First-principles data

Calculations on a tin dopant on a hafnium site in monoclinic HfO2 (charge +1, spin 1/2, about C1 symmetry, nucleus: Hf with 7 O at 2.04 to 2.24 Å, 2.24 Å from the atom with the most spin) with DD-PBE0 on HSE06 geometries yield a N↑ − N↓ in the atom's Voronoi cell of -0.012 electrons.
Calculations on the gas-phase dissociation Ta(NtBu)F2 → Ta(NtBu)F + F with B2GP-PLYP-D3(BJ)//ωB97X-D3(BJ) (remark: not checked against measurements) yield a bond dissociation energy D_0 of 6.63 eV.
Calculations on gas-phase Te⁻ loss from Te(SiH3)⁻ with SiH3 as the neutral fragment with ωB97M-V//ωB97X-D3(BJ) (remark: not checked against measurements) yield a D(0 K) of 3.10 eV.
Calculations on tricarbonyl(cycloheptatriene)molybdenum adsorbed on a full inhibitor layer of acetic acid (bound by AcOH + NH2* → C2H3O2* + NH3; 4.3 per nm²) on amorphous Si3N4 film surface with NH2 and NH site densities of 4.3 and 4.3 nm⁻², respectively (1.16 nm² supercell) with ωB97M-V//r2SCAN+rVV10 (remark: not checked against measurements; one patch of a glass that a learned potential made; the slab has a lower form) yield an adsorption energy of the intact molecule, negative when bound of -0.96 eV.
Calculations on Er on In's site in bixbyite In2O3 in Ia-3 (C2-symmetric In site, neutral, 1e20 defects/cm³) with HSE06 (partly with r2SCAN force constants) + T-matrix and Boltzmann transport (remark: the same calculation in r2SCAN missed its lab check) yield a κ_L reduction at 300 K of 4.0 % and a thermal resistivity increment ΔW (300 K) of 3.3 m K/kW.
With harmonic transition-state theory on RPBE//rev-vdW-DF2, we obtain for the reaction Al(CH3CH(CH2)CH3)(N(CH3)2)* → Al(N(CH3)2)* + CH3CH(CH2)CH3* on Al-terminated Al3Ta(110) a log10 of the rate constant of the forward reaction in s⁻¹ at 200 °C of -0.1, a log10 of the rate constant of the forward reaction in s⁻¹ at 300 °C of 2.0, a log10 of the rate constant of the forward reaction in s⁻¹ at 400 °C of 3.5 and a log10 of the backward rate constant in site⁻¹ s⁻¹ at 300 °C and unit coverages of 8.6.
Calculations on the gas-phase dissociation Ru(allyl)I(CO)3 → Ru(allyl)(CO)3 + I with ωB97M-V//ωB97X-D3(BJ) (remark: not checked against measurements) yield a bond dissociation energy D_0 of 2.40 eV.
Calculations on the gas-phase ion-pair formation e⁻ + TaO(NH2)3 → TaO(NH2)2⁺ + NH2⁻ + e⁻ with r2SCAN-D4//ωB97X-D3(BJ) (remark: not checked against measurements) yield a reaction threshold energy from thermochemistry at 0 K of 10.84 eV.